DFT results

Nd5GeS4 (space group I4/m) by r2SCAN+rVV10 (remark: 4f moments left out) -> total magnetic moment per atom 0.0 μB per atom
MgTi4N2 (space group Cmcm) by r²SCAN (remark: the magnetic order is undecided) -> total magnetic moment per atom 0.0 μB per atom
Ag3SiSe4 (space group I-42m) by r2SCAN+rVV10 -> total magnetic moment per atom 0.0 μB per atom
Cd(C5H3O2N2)(N3) (space group P21/c) by r²SCAN -> total magnetic moment per atom 0.0 μB per atom
Pb3Se4 (space group R-3m) by r2SCAN+rVV10 -> total magnetic moment per atom 0.0 μB per atom
Tl3SbS3 (space group R3m) by r2SCAN+rVV10 -> total magnetic moment per atom 0.0 μB per atom
Ge4Se9 (space group Pca21) by r2SCAN+rVV10 -> total magnetic moment per atom 0.0 μB per atom
KV4O9 (space group Pc) by r2SCAN+U (remark: the magnetic order is undecided) -> total magnetic moment per atom 0.1 μB per atom
La2Cu2Ga (space group Cmmm) by r²SCAN -> total magnetic moment per atom 0.0 μB per atom
Li7AgMg48Sc8O64 (space group I4/mmm) by r²SCAN -> total magnetic moment per atom 0.0 μB per atom
Ba2Al2I (space group P63/mmc) by r²SCAN -> total magnetic moment per atom 0.0 μB per atom
SrAu11In (space group C2/m) by r²SCAN -> total magnetic moment per atom 0.0 μB per atom
BaCu2SiS4 (space group P3121) by HSE -> total magnetic moment per atom 0.0 μB per atom
AlSiCN (space group P3m1) by r2SCAN+rVV10 -> total magnetic moment per atom 0.0 μB per atom
Nb4Ni5Sn5 (space group I-4) by r²SCAN -> total magnetic moment per atom 0.0 μB per atom
SrPt3ZnB (space group P6/mmm) by r²SCAN -> total magnetic moment per atom 0.0 μB per atom
InSn4Bi (space group C2/m) by r²SCAN -> total magnetic moment per atom 0.0 μB per atom
Ca2Al3Sn (space group R-3m) by r²SCAN -> total magnetic moment per atom 0.0 μB per atom
HfZr3C4 (space group Pm-3m) by GGA-PBEsol -> total magnetic moment per atom 0.0 μB per atom
Y2Bi2O (space group C2/m) by r2SCAN+rVV10 -> total magnetic moment per atom 0.0 μB per atom
LiZnBO3 (space group Cc) by r²SCAN -> total magnetic moment per atom 0.0 μB per atom
ErCoSi2 (space group Cmcm) by r²SCAN (remark: 4f moments left out) -> total magnetic moment per atom 0.0 μB per atom
Ni3S8 (space group R-3) by r²SCAN (remark: the magnetic order is undecided) -> total magnetic moment per atom 0.1 μB per atom
Mo3Co2N (space group P4132) by r²SCAN -> total magnetic moment per atom 0.5 μB per atom